C9H7CrNO3 [P-1] was studied in HSE06, where its theoretical least direct gap equals 4.08 eV and its theoretical band gap with spin-orbit coupling equals 4.05 eV.

Within HSE06, monoclinic RbPCl4 [C2/m] is found to have a theoretical least direct gap of 4.44 eV and a theoretical band gap with spin-orbit coupling of 4.41 eV.